r2SCAN+rVV10 predicts that an F atom (bonded to Zr of the surface) of reacted hexafluorobutadiene (split into C4F4 (on O and Zr) and 2 × F (on Zr)) on clean (-111)-oriented monoclinic ZrO2 surface (adsorbed at a surface density of 0.75 × 10¹⁴ per cm²) (remark: other products may be lower) has a length of the F-Zr bond to the substrate of 1.94 Å and a z − z(top heavy atom of the adsorbate-free surface) of 1.1 Å.